- Ag3Ba4Zn (space group #25): DFT-r2SCAN cell volume per atom 36.3 Å^3/atom
- N2S3Y4 (space group #58): DFT-r2SCAN cell volume per atom 20.4 Å^3/atom
- Mg14InAl (space group P4/mmm): DFT-r2SCAN cell volume per atom 22.1 Å^3/atom
- Br8Y5 (space group #12): r2SCAN+rVV10 cell volume per atom 31.4 Å^3/atom